First-principles data

[ωB97X-D3(BJ)] the reactant complex of the gas-phase ligand exchange ZrH2F2 + AlH3 → ZrH3F + AlH2F, singlet: Mayer bond order of the additional H–Al bond between the two reactants = 0.68, net Hirshfeld charge on the first reactant moiety = -0.10 e